First-principles data

reaction RuCp2* + O* → Ru(cyclo[CCHCHCHCH])(Cp)* + OH* on Ru(10-15); harmonic transition-state theory on optB88-vdW//rev-vdW-DF2 (remark: the same calculation in rev-vdW-DF2 missed its lab check on barriers); base-10 logarithm of the per-site reverse rate constant in s⁻¹ at 300 °C and unit coverages -2.2
the reaction Al(CH3)Br2* → AlBr2* + CH3* on W(110); harmonic transition-state theory on r2SCAN+rVV10//rev-vdW-DF2 (remark: the same calculation in rev-vdW-DF2 missed its lab check on barriers; a bond is so stretched that an adsorbate may be little more than its pieces; only an estimate, as no saddle converged; a reactant or product has no intact minimum); base-10 logarithm of the per-site reverse rate constant in s⁻¹ at 300 °C and unit coverages -10.4